DFT results

Within r²SCAN, ScIrS3 in Pnma is found to have a crystallographic density D_x of 6.38 g cm⁻³, an energy relative to competing phases of 139 meV per atom and a cohesion energy of 5.22 eV per atom.

HoCo2B2 in I4/mmm was studied in r²SCAN, where its crystallographic density D_x equals 8.79 g cm⁻³, its energy relative to competing phases equals -41 meV per atom and its DOS at the Fermi level equals 0.29 per eV per atom.

stannite Ag2CdGeSe4 in I-42m was studied in r²SCAN, where its crystallographic density D_x equals 5.62 g cm⁻³, its energy relative to competing phases equals 10 meV per atom and its cohesion energy equals 2.97 eV per atom.

Pb3Ga4Al6HfO20 in C2/m was studied in r²SCAN, where its crystallographic density D_x equals 6.02 g cm⁻³, its energy relative to competing phases equals 31 meV per atom and its cohesion energy equals 5.67 eV per atom.

Within r2SCAN+rVV10, ThSnS in P4/nmm is found to have a crystallographic density D_x of 8.60 g cm⁻³, an energy relative to competing phases of -60 meV per atom, a cohesion energy of 5.84 eV per atom and a DOS at the Fermi level of 0.34 per eV per atom.

Within PBEsol, CaLaH5 in P4/mmm is found to have a crystallographic density D_x of 3.86 g cm⁻³ and an energy relative to competing phases of 15 meV per atom.

Within r²SCAN, SiC in Cmc21 is found to have a crystallographic density D_x of 3.19 g cm⁻³, an energy relative to competing phases of 34 meV per atom and a cohesion energy of 6.41 eV per atom. Experimentally, SiC (6H + 15R) has a density of 3.22 g/cm³ (ceramic, hot-pressed, Archimedes water immersion). Experimentally, SiC (phase not stated) has a cohesive energy of 1230 kJ/mol.

Within r2SCAN+rVV10, Cs2PtSe12 in P213 is found to have a crystallographic density D_x of 4.70 g cm⁻³, an energy relative to competing phases of 68 meV per atom and a cohesion energy of 3.05 eV per atom.

Within r²SCAN, ScHf4C6 in I4/mmm is found to have a crystallographic density D_x of 10.12 g cm⁻³, a cohesion energy of 7.59 eV per atom and a DOS at the Fermi level of 0.208 per eV per atom.

BaIr2O6 in P-31m was studied in r²SCAN, where its crystallographic density D_x equals 7.55 g cm⁻³, its energy relative to competing phases equals 21 meV per atom and its cohesion energy equals 5.11 eV per atom.

Within optB86b-vdW, CsK8Br in I4/mmm is found to have a crystallographic density D_x of 1.32 g cm⁻³, an energy relative to competing phases of 30 meV per atom and a DOS at the Fermi level of 0.69 per eV per atom.

SiO2 in R32 was studied in PBEsol, where its crystallographic density D_x equals 2.06 g cm⁻³ and its energy relative to competing phases equals 26 meV per atom. In the lab, SiO2 (amorphous, fused quartz) shows a density of 2200 kg/m³ (298 K).

Ca3MgTa2N6 in C2/m was studied in r²SCAN, where its crystallographic density D_x equals 6.70 g cm⁻³, its energy relative to competing phases equals 16 meV per atom and its cohesion energy equals 5.81 eV per atom.

BeThO3 in Pm-3m was studied in r²SCAN, where its crystallographic density D_x equals 9.94 g cm⁻³, its energy relative to competing phases equals 395 meV per atom and its cohesion energy equals 6.96 eV per atom.

MgGe4Te5 in I4 was studied in r2SCAN+rVV10, where its crystallographic density D_x equals 5.95 g cm⁻³ and its cohesion energy equals 3.27 eV per atom.

Heusler Co2TaSn was studied in r²SCAN, where its crystallographic density D_x equals 11.93 g cm⁻³, its energy relative to competing phases equals 88 meV per atom, its cohesion energy equals 5.27 eV per atom and its DOS at the Fermi level equals 0.25 per eV per atom.